Relaxed structures from a DFT study of Be on Ga's site next to Si on Ga's site in Ga2O3 (C2/m); at a 4-fold site of Ga

They can include metastable forms, forms that only their symmetry keeps from distorting, and reference structures, such as a clean host or a free molecule. Many lattices were held, and may come from another functional. Learned potentials proposed many of the starting structures, and made any amorphous part.

A supercell with the defect (1 Be, 30 Ga, 48 O and 1 Si atoms), relaxed in r2SCAN:
80
Lattice="-7.5171 -1.5199 5.6388 -6.1283 7.5996 -0.0022 -4.7395 -7.5996 -5.6432" pbc="T T T"
O -8.839 -3.034 -5.26
Ga -6.951 -6.082 -4.614
Ga -6.945 -3.047 -4.614
O -5.047 -6.061 -4.294
O -11.175 -1.52 -4.276
Ga -4.058 -4.542 -3.998
Ga -10.183 -3.035 -3.965
Ga -10.204 0.012 -3.998
O -7.302 -7.587 -3.425
O -7.291 -4.538 -3.436
O -7.257 -1.503 -3.261
O -9.688 -6.087 -2.198
O -9.707 -3.041 -2.198
O -3.567 -1.502 -2.21
O -9.75 0.006 -2.231
O -9.773 3.102 -2.217
Ga -6.829 -4.487 -1.656
Ga -12.983 -3.042 -1.652
Si -6.811 -1.426 -1.671
Be -6.816 1.504 -1.676
Ga -12.953 0.046 -1.64
Ga -6.785 4.427 -1.633
O -11.972 -4.57 -1.363
O -5.934 -2.822 -1.413
O -11.987 -1.511 -1.375
O -5.966 -0.041 -1.428
O -11.952 1.583 -1.378
O -5.887 2.845 -1.382
Ga -10.065 -1.509 -1.075
Ga -9.984 1.541 -1.086
Ga -10.05 -7.605 -1.029
Ga -10.043 -4.567 -1.04
Ga -3.911 -3.003 -1.04
Ga -3.977 -0.001 -1.049
O -8.045 -1.476 -0.552
O -2.041 -0.017 -0.366
O -8.094 1.521 -0.448
O -8.155 4.554 -0.355
O -8.152 -4.535 -0.345
O -14.303 -3.044 -0.293
O -14.293 0.009 -0.315
O -10.181 -0.029 0.328
O -4.099 1.493 0.349
O -10.222 3.06 0.323
O -10.209 -6.084 0.373
O -10.18 -3.014 0.35
O -16.334 -1.526 0.394
O -4.105 -1.518 0.351
Ga -8.279 0.043 0.956
Ga -8.305 3.022 0.985
Ga -8.308 -3.101 1.068
Ga -8.338 6.08 1.054
Ga -14.468 -1.47 1.15
Ga -14.458 1.452 1.152
O -6.397 -3.063 1.349
O -12.56 -4.533 1.368
O -12.543 -1.522 1.363
O -6.396 -0.009 1.365
O -12.522 1.505 1.367
O -6.417 3.041 1.391
Ga -11.536 -3.029 1.646
Ga -5.426 -1.536 1.687
Ga -11.525 -0.013 1.65
Ga -5.426 1.52 1.665
Ga -11.524 3.02 1.665
O -8.617 -1.523 2.124
O -8.684 -4.59 2.234
O -8.687 1.516 2.17
O -8.703 4.544 2.204
O -14.761 -0.015 2.363
O -11.059 -0.041 3.427
O -11.107 3.013 3.456
O -11.076 6.061 3.46
Ga -8.234 -1.566 3.941
Ga -8.23 1.5 3.956
O -7.229 -0.032 4.249
O -13.361 4.503 4.251
Ga -11.507 1.47 4.574
Ga -11.454 4.544 4.622
O -9.575 1.511 5.271

A supercell with the defect (1 Be, 30 Ga, 48 O and 1 Si atoms), relaxed in HSE06:
80
Lattice="-7.5171 -1.5199 5.6388 -6.1283 7.5996 -0.0022 -4.7395 -7.5996 -5.6432" pbc="T T T"
O -8.836 -3.033 -5.253
Ga -6.945 -6.081 -4.613
Ga -6.942 -3.05 -4.62
O -5.039 -6.06 -4.296
O -11.166 -1.518 -4.28
Ga -4.062 -4.54 -3.998
Ga -10.185 -3.033 -3.968
Ga -10.204 0.014 -3.998
O -7.277 -7.585 -3.423
O -7.27 -4.536 -3.437
O -7.246 -1.5 -3.263
O -9.711 -6.086 -2.202
O -9.734 -3.037 -2.199
O -3.588 -1.504 -2.212
O -9.775 0.012 -2.229
O -9.795 3.105 -2.216
Ga -6.828 -4.482 -1.657
Si -6.811 -1.422 -1.673
Be -6.814 1.502 -1.674
Ga -12.973 -3.041 -1.648
Ga -12.945 0.05 -1.637
Ga -6.783 4.425 -1.629
O -11.976 -4.571 -1.358
O -5.941 -2.819 -1.41
O -11.992 -1.508 -1.368
O -5.968 -0.039 -1.425
O -11.96 1.589 -1.371
O -5.891 2.847 -1.378
Ga -10.068 -1.505 -1.076
Ga -3.973 -0.003 -1.052
Ga -9.984 1.545 -1.087
Ga -10.05 -7.606 -1.035
Ga -10.045 -4.566 -1.042
Ga -3.908 -3.001 -1.038
O -8.049 -1.468 -0.565
O -8.158 -4.523 -0.357
O -2.039 -0.019 -0.375
O -8.1 1.522 -0.449
O -8.156 4.551 -0.361
O -14.305 -3.051 -0.306
O -14.295 0.011 -0.325
O -10.18 -0.032 0.339
O -10.22 3.061 0.336
O -10.207 -6.083 0.383
O -10.181 -3.013 0.362
O -16.33 -1.525 0.402
O -4.099 -1.519 0.36
O -4.094 1.491 0.356
Ga -8.276 0.044 0.959
Ga -8.301 3.024 0.991
Ga -8.309 -3.108 1.075
Ga -8.331 6.082 1.059
Ga -14.468 -1.47 1.153
Ga -14.458 1.446 1.158
O -6.394 -3.066 1.346
O -12.556 -4.533 1.364
O -12.542 -1.525 1.36
O -6.39 -0.01 1.361
O -12.52 1.5 1.364
O -6.408 3.042 1.385
Ga -11.545 -3.03 1.645
Ga -11.533 -0.017 1.647
Ga -5.434 -1.538 1.681
Ga -5.431 1.52 1.659
Ga -11.533 3.016 1.662
O -8.594 -1.529 2.127
O -8.661 -4.597 2.236
O -8.662 1.516 2.174
O -8.676 4.548 2.209
O -14.749 -0.017 2.361
O -11.079 -0.045 3.423
O -11.13 3.008 3.452
O -11.102 6.058 3.455
Ga -8.223 -1.567 3.943
Ga -8.222 1.499 3.96
O -7.232 -0.031 4.254
O -13.365 4.5 4.255
Ga -11.511 1.464 4.568
Ga -11.456 4.539 4.618
O -9.575 1.507 5.261

A supercell with the defect (1 Be, 30 Ga, 48 O and 1 Si atoms), relaxed in PBEsol:
80
Lattice="-7.5171 -1.5199 5.6388 -6.1283 7.5996 -0.0022 -4.7395 -7.5996 -5.6432" pbc="T T T"
O -8.84 -3.035 -5.263
Ga -6.949 -6.081 -4.612
Ga -6.944 -3.048 -4.615
O -5.044 -6.061 -4.294
O -11.171 -1.52 -4.276
Ga -4.059 -4.542 -3.996
Ga -10.183 -3.035 -3.965
Ga -10.203 0.012 -3.996
O -7.306 -7.586 -3.425
O -7.296 -4.537 -3.436
O -7.263 -1.503 -3.269
O -9.682 -6.086 -2.199
O -9.702 -3.04 -2.199
O -3.564 -1.502 -2.21
O -9.743 0.005 -2.23
O -9.766 3.101 -2.217
Ga -6.83 -4.489 -1.657
Ga -12.982 -3.042 -1.653
Si -6.813 -1.425 -1.671
Be -6.815 1.498 -1.671
Ga -12.951 0.048 -1.642
Ga -6.784 4.427 -1.634
O -11.975 -4.57 -1.364
O -5.932 -2.828 -1.412
O -11.99 -1.511 -1.377
O -5.969 -0.028 -1.427
O -11.952 1.584 -1.379
O -5.89 2.846 -1.382
Ga -10.069 -1.51 -1.077
Ga -3.975 -0.001 -1.053
Ga -9.982 1.54 -1.087
Ga -10.051 -7.605 -1.033
Ga -10.045 -4.567 -1.042
Ga -3.909 -3.004 -1.042
O -8.05 -1.479 -0.542
O -2.04 -0.018 -0.366
O -8.092 1.52 -0.446
O -8.154 4.554 -0.354
O -8.152 -4.535 -0.343
O -14.303 -3.043 -0.294
O -14.292 0.01 -0.316
O -10.183 -3.015 0.35
O -4.105 -1.517 0.35
O -10.183 -0.029 0.328
O -4.099 1.494 0.349
O -10.222 3.06 0.324
O -10.21 -6.084 0.372
O -16.335 -1.525 0.391
Ga -8.28 0.043 0.962
Ga -8.305 3.022 0.989
Ga -8.308 -3.101 1.072
Ga -14.467 -1.468 1.15
Ga -8.336 6.08 1.058
Ga -14.458 1.451 1.156
O -6.395 -3.063 1.349
O -12.558 -4.533 1.367
O -12.541 -1.522 1.361
O -6.395 -0.009 1.367
O -12.519 1.506 1.365
O -6.415 3.04 1.393
Ga -11.539 -3.029 1.647
Ga -5.427 -1.536 1.687
Ga -11.527 -0.013 1.652
Ga -5.427 1.519 1.666
Ga -11.525 3.02 1.666
O -8.624 -1.525 2.126
O -8.689 -4.591 2.234
O -8.695 1.516 2.171
O -8.708 4.545 2.204
O -14.763 -0.016 2.361
O -11.052 -0.04 3.427
O -11.1 3.013 3.455
O -11.071 6.061 3.459
Ga -8.231 -1.565 3.941
Ga -8.23 1.5 3.956
O -7.231 -0.03 4.248
O -13.362 4.503 4.249
Ga -11.512 1.471 4.57
Ga -11.455 4.544 4.619
O -9.575 1.511 5.271

A supercell with the defect (1 Be, 30 Ga, 48 O and 1 Si atoms), relaxed in RPBE:
80
Lattice="-7.5171 -1.5199 5.6388 -6.1283 7.5996 -0.0022 -4.7395 -7.5996 -5.6432" pbc="T T T"
O -8.852 -3.038 -5.273
Ga -6.962 -6.082 -4.604
Ga -6.953 -3.047 -4.603
O -5.056 -6.062 -4.284
O -11.184 -1.524 -4.265
Ga -4.056 -4.543 -3.999
Ga -10.181 -3.038 -3.962
Ga -10.206 0.01 -3.998
O -7.356 -7.587 -3.416
O -7.343 -4.538 -3.427
O -7.296 -1.506 -3.253
O -9.634 -6.088 -2.203
O -9.652 -3.045 -2.207
O -3.516 -1.496 -2.218
O -9.694 -0.002 -2.243
O -9.716 3.101 -2.229
Ga -6.833 -4.487 -1.656
Ga -12.996 -3.044 -1.655
Si -6.814 -1.423 -1.669
Be -6.823 1.495 -1.667
Ga -12.958 0.049 -1.64
Ga -6.786 4.42 -1.636
O -11.971 -4.572 -1.376
O -5.922 -2.819 -1.422
O -11.984 -1.513 -1.393
O -5.972 -0.025 -1.437
O -11.94 1.584 -1.395
O -5.886 2.833 -1.393
Ga -3.902 -3.003 -1.055
Ga -10.062 -1.514 -1.089
Ga -3.975 0.002 -1.062
Ga -9.966 1.537 -1.103
Ga -10.042 -7.605 -1.037
Ga -10.037 -4.57 -1.048
O -8.034 -1.488 -0.529
O -8.07 1.519 -0.452
O -2.034 -0.017 -0.353
O -8.14 -4.544 -0.328
O -14.296 -3.037 -0.276
O -14.282 0.01 -0.299
O -8.145 4.557 -0.345
O -10.19 -3.016 0.334
O -4.117 -1.514 0.338
O -10.189 -0.025 0.309
O -4.112 1.494 0.339
O -10.23 3.059 0.304
O -10.218 -6.086 0.362
O -16.343 -1.526 0.385
Ga -8.285 0.042 0.961
Ga -8.315 3.021 0.99
Ga -8.312 -3.095 1.074
Ga -8.351 6.08 1.066
Ga -14.476 -1.465 1.167
Ga -14.465 1.455 1.169
O -12.565 -4.532 1.381
O -6.398 -3.061 1.361
O -12.543 -1.518 1.371
O -6.403 -0.011 1.383
O -12.522 1.51 1.376
O -6.427 3.037 1.409
Ga -11.532 -3.027 1.646
Ga -5.418 -1.535 1.695
Ga -11.515 -0.008 1.652
Ga -5.422 1.519 1.672
Ga -11.511 3.023 1.668
O -8.672 -1.521 2.128
O -8.737 -4.584 2.242
O -8.745 1.515 2.169
O -8.762 4.541 2.209
O -14.801 -0.012 2.383
O -11.004 -0.038 3.421
O -11.051 3.016 3.452
O -11.019 6.062 3.456
Ga -8.243 -1.568 3.938
Ga -8.24 1.497 3.949
O -7.225 -0.033 4.235
O -13.355 4.502 4.236
Ga -11.505 1.474 4.565
Ga -11.447 4.548 4.615
O -9.568 1.512 5.282
